- Fe4Co3Ni intermetallic (space group No. 166), neutral Co vacancy (site 2 of 2), 32 atoms per supercell: GGA-PBEsol density of states N(E) averaged over approximately EF ± 0.4 eV 0.939 states/eV per atom, spin polarization near the Fermi level -66.15 %, total spin moment ms of the cell 65.29 μB, maximum site-projected spin moment 2.777 μB
- Ru4Zn2GaGe (ruthenium zinc gallium germanide) (space group No. 123): vdW-DF-C09 density of states N(E) averaged over approximately EF ± 0.4 eV 1.001 states/eV per atom
- Mg2HfIn (space group P4/mmm), neutral In interstitial, 32-atom cell: r²SCAN density of states N(E) averaged over approximately EF ± 0.4 eV 0.359 states/eV per atom
- In2Ga2STe3 (space group No. 160), neutral Te vacancy (next to 6 In), 32 atoms per supercell: TM density of states N(E) averaged over approximately EF ± 0.4 eV 0.362 states/eV per atom